Computed values

At the PBE level, Mn2H [P-3m1] shows a G of 181 GPa and a Young's modulus of 445 GPa.

According to r2SCAN, Li2B2S5 [Cmcm] has a G of 9 GPa and a Young's modulus of 24 GPa.